Calculated properties

* MgPd5Zn2 (space group I4/mmm), (100) surface, 8.2 Å film: PET-OMAD-S (machine-learned potential) specific surface energy 1.52 J/m^2
* (110)-oriented CHf₂ surface (space group Fd3̄m), 8.1 Å thick film: r²SCAN+SOC (remark: doubtful: it includes the strain energy of another functional's geometry) specific surface energy 3.05 J/m^2
* CdZn2S3 (space group R3m), (11-20) surface, 5.8 Å film: PET-OMAD-S (machine-learned potential) specific surface energy 0.43 J/m^2
* Ir2PdSn4 (space group R-3m), (10-11) surface, 10.8 Å film: r2SCAN meta-GGA specific surface energy 1.00 J/m^2
* (010)-oriented Al₂O₆SrTi surface (space group C2/c), 11.0 Å thick film: HSE06 hybrid DFT (remark: doubtful: it includes the strain energy of another functional's geometry) specific surface energy 2.13 J/m^2
* (100)-oriented Fe₃Pt surface (space group I4/mmm), 9.1 Å thick film: HISS (remark: doubtful: it includes the strain energy of another functional's geometry) specific surface energy 1.53 J/m^2
* (100)-oriented tetragonal perovskite cesium strontium chloride surface, 3.9 Å thick film: PBEsol+D4+SOC specific surface energy 0.31 J/m^2
* (100)-oriented As₂Be surface (space group P2₁/c), 8.4 Å thick film: MS2 (remark: doubtful: it includes the strain energy of another functional's geometry) specific surface energy 0.59 J/m^2